At the ωB97M-V/SMD//B3LYP-D4 with no outer waters level, [Hg(HSO4)(H2O)5]+ in water (octahedral, singlet, ligand bound by 1 sulfuryl O, protonated at sulfuryl O; ligand, in any protonation state: sulfate) shows an intrinsic atomic orbital charge on Hg of 1.53 e, an intrinsic atomic orbital charge on the hydrogen sulfate ligand of -0.94 e, a mean intrinsic atomic orbital charge per water ligand of 0.08 e and an intrinsic atomic orbital charge on the most positive H of 0.439 e.